formula  space group  system  functional  remark  E_vac − E_VBM [eV]
Ca2CuF8  C2/m, No. 12  (100)-oriented surface, 4.4 Å thick film  GAM  -  6.47
ZrNbO4  I41md, No. 109  (110)-oriented surface, 4.8 Å thick film  HSE06  -  4.58
NaAlI4  I-4, No. 82  (100)-oriented surface, 10.7 Å thick film  HISS+SOC  -  7.36
Na3Ca2TaO6  Fddd, No. 70  (001)-oriented surface, 4.9 Å thick film  HSE06  -  4.29
SbGaS2Te  Cc, No. 9  (010)-oriented surface, 9.3 Å thick film  HSE06  -  5.83
WMoSSe3  P21/m  sheet, 1 layer  LDA  doubtful  5.58
BeZnS2  -  slab cut parallel to the (11-20) plane, approximately 7 Å thick, {110} in cubic notation  TASK  -  6.65
In2SnS  I-42d, No. 122  (110)-oriented surface, 4.4 Å thick film  r2SCAN  -  4.94
MgSnSi2O6  -  V_O^0 (next to 1 Mg and 2 Si) in a sheet, calculated in a cell of 30 atoms  PBEsol  doubtful  3.48
NaAgN2O4  Fdd2  (010) surface, 8.3 Å film  BLYP  -  5.84
Li2O  P42/mnm, No. 136  (001)-oriented surface, 13.8 Å thick film  rev-vdW-DF2  -  5.13
LiBiF4  I41/a  (101) surface, 9.6 Å film  r2SCAN  -  7.11
CaMg5P4  P-3m1  (11-20) surface, 8.4 Å film  BEEF-vdW  -  4.66
Rb3CoH6  Fm-3m, No. 225  (110)-oriented surface, 6.0 Å thick film  HSE06  -  3.80
In2AlAs2Sb  I-4m2, No. 119  (100)-oriented surface, 4.3 Å thick film  SCAN+rVV10  -  4.89
Sr2TeBr2  P-3m1, No. 164  (11-20)-oriented surface, 9.5 Å thick film  PBEsol  -  4.70
Mg2HfO4  C2/m, No. 12  (100)-oriented surface, 15.8 Å thick film  HSE06  -  7.34
K2CN2  C2/m  (100) surface, 5.4 Å film  HISS  -  3.61
Ga3NPSb  Cm, No. 8  (010)-oriented surface, 5.6 Å thick film  r2SCAN  -  5.29
Zr2SSe3  Pmn21, No. 31  two-dimensional crystal, 1L  LDA  -  5.91
MgTe2  Pnnm, No. 58  (010)-oriented surface, 17.6 Å thick film  HISS+SOC  -  5.38
Na2TlPS4  I-42m, No. 121  (100)-oriented surface, 10.6 Å thick film  LDA  -  5.53
InAl4AsSb4  R3m, No. 160  (11-20)-oriented surface, 8.7 Å thick film  r2SCAN  -  5.14
VNICl3  P-1, No. 2  two-dimensional crystal, 1L  HISS  -  7.82